{"formula": "low-density amorphous InGaZnO4 (4.75 g/cm³) with one O atom replaced by N", "case": "O site, originally CN = 3 with r(O–Ga) = 1.83, 1.85 Å and r(O–Zn) = 1.90 Å", "xc": "DFT (r2SCAN)", "remark": "a learned potential made the glass; not checked against measurements, and a related check on crystals missed; the RPA puts such levels lower in energy; one site in one model; includes a lasting rearrangement of the glass; in a larger cell the conduction band may take its electrons", "transition level ε(−/+) measured down from the CBM [eV]": 0.68}